DFT results

c-silicon, complex formed by substitutional Ge and a vacancy, charge -1, spin 3/2, about C3v symmetry, nucleus: Si with 4 Si at 2.36 to 2.37 Å, 6.54 Å from the atom with the most spin, mean of 3 alike by r2SCAN on HSE06 geometries (remark: the ground state is unsure; the isotropic part lacks core polarization) => ²⁹Si a_iso -7.07 MHz, ²⁹Si anisotropic hyperfine parameter b (with A∥ = a + 2b) -1.24 MHz
alpha-quartz silica (P3_221), complex formed by Al on the Si site and Ge on the Si site, charge 0, spin 1/2, about C1 symmetry, nucleus: Si with 4 O at 1.59 to 1.62 Å, 3.5 Å from the atom with the most spin by r2SCAN on HSE06 geometries (remark: HSE06, which gave the structure, may spread the hole too far; the isotropic part lacks core polarization) => ²⁹Si a_iso 4.35 MHz, ²⁹Si anisotropic hyperfine parameter b (with A∥ = a + 2b) -0.30 MHz
4H-SiC (P63mc), interstitial W, 4H polytype, charge +1, spin 1/2, about C3v symmetry, nucleus: Si with 4 C at 1.77 to 2.05 Å and 1 W at 2.21 Å, 2.21 Å from the atom with the most spin, mean of 3 alike by DD-PBE0 on HSE06 geometries (remark: the isotropic part lacks core polarization) => ²⁹Si a_iso 11.5 MHz, ²⁹Si anisotropic hyperfine parameter b (with A∥ = a + 2b) -1.68 MHz
β-silicon nitride, complex formed by P on the Si site and an interstitial H atom, charge -1, spin 1/2, about C1 symmetry, nucleus: Si with 4 N at 1.73 to 1.75 Å, 2.91 Å from the atom with the most spin by PBEsol on HSE06 geometries (remark: this charge is never the stable one; the isotropic part lacks core polarization) => ²⁹Si a_iso -32.9 MHz, ²⁹Si anisotropic hyperfine parameter b (with A∥ = a + 2b) -2.07 MHz